First-principles data

splitting of chemisorbed or physisorbed Al(CH₃)₂ClI into Al(CH₃)ClI* + CH₃* on aluminum-terminated θ-CuAl₂(001); rev-vdW-DF2 (remark: this method missed its lab check); activation energy from the adsorbed reactant: 0.19 eV
single Rh atom on freestanding 1H-MoSe₂ monolayer with two adjacent Se column vacancies (four Se atoms missing), at its adsorption site; r²SCAN+rVV10; Rh Bader charge: -0.23 e; local magnetic moment on the Rh atom from Hirshfeld partitioning: 0.23 Bohr magnetons; M_tot: 1 Bohr magnetons; minimum Rh–Mo distance: 2.35 Å; minimum Rh–Se distance: 2.54 Å
gallium nitride (P6₃mc), Ni substituting for Ga at an a-type threading edge dislocation (TED), Burgers vector 1/3⟨11-20⟩, line along [0001], glide plane (1-100), core structure: 5/7 ring, one defect per 10.4 Å of line; r2SCAN; nearest-neighbor distance of Ni in bulk, q = 0: 1.94 Å; Löwdin partial charge of Ni in the bulk for the 0 charge state: 1.37 e; Hirshfeld-projected atomic moment of nickel in the bulk for defect charge 0: 1.85 Bohr magnetons; bulk defect relaxation volume (q = 0): -0.6 Å³
the reaction 3/2 MoSi2(s) + MoO2Cl2(g) → 1/2 Mo5Si3(s) + SiO2(s) + 1/2 SiCl4(g); r²SCAN+rVV10//rev-vdW-DF2 (remark: this method missed its lab check, putting depositions too far uphill); reaction energy from total electronic energies: -4.87 eV; reaction Gibbs energy at 200 °C with all gaseous species at partial pressures of 1 bar: -4.19 eV; reaction Gibbs energy at 300 °C with all gaseous species at partial pressures of 1 bar: -4.06 eV; reaction Gibbs energy at 400 °C with all gaseous species at partial pressures of 1 bar: -3.94 eV